DFT results

| compound | space group | observed | method | result |
|---|---|---|---|---|
| IrRhCa2O6 | C2/m | - | r2SCAN | spontaneous magnetization 0.21 T; spin polarisation P(E_F) -99 % |
| CsRbPaBr6 | P-31c | - | r²SCAN+rVV10 | spontaneous magnetization 0.031 T |
| SnV2Nb | Ama2 | - | r2SCAN | spontaneous magnetization 0.18 T; spin polarisation P(E_F) -28 % |
| Ni4CoMn | Pmmm | - | r2SCAN | spontaneous magnetization 1.43 T; spin polarisation P(E_F) -64 % |
| PuRbCl5 | C2/c | - | r²SCAN+U | spontaneous magnetization 0.19 T |
| Fe6BP | C2 | - | r2SCAN | spontaneous magnetization 1.98 T; spin polarisation P(E_F) -46 % |
| Cu2VHfGe4 | P4mm | - | r2SCAN | spontaneous magnetization 0.007 T; spin polarisation P(E_F) -10 % |
| RhFe4Cr | F-43m | - | r2SCAN | spontaneous magnetization 1.17 T; spin polarisation P(E_F) -42 % |
| SnInLa2 | Amm2 | - | r2SCAN | spontaneous magnetization 0.088 T; spin polarisation P(E_F) 15 % |
| PuO2(SO4) (plutonyl sulfate) | P21/c | - | r²SCAN+U | spontaneous magnetization 0.18 T |
| RuPuSr2O6 | P21/c | - | r2SCAN | spontaneous magnetization 0.17 T; spin polarisation P(E_F) 100 % |
| IrRhNi6 | P-6m2 | - | r2SCAN | spontaneous magnetization 0.87 T; spin polarisation P(E_F) -80 % |
| PdCo | Cmmm | PdCo (Fm-3m): saturation moment per atom = 1.16 μB (extrapolated to 0 K and infinite field, magnetic induction) | r2SCAN | spontaneous magnetization 1.07 T; spin polarisation P(E_F) -74 % |
| ZnFeHf2 | P4/mmm | - | r2SCAN | spontaneous magnetization 0.056 T; spin polarisation P(E_F) 16 % |
| HfAg3Cl8 | C222 | - | r²SCAN+rVV10 | spontaneous magnetization 0.014 T; spin polarisation P(E_F) -57 % |
| EuLaNaH6 | P3 | - | r2SCAN | spontaneous magnetization 0.68 T |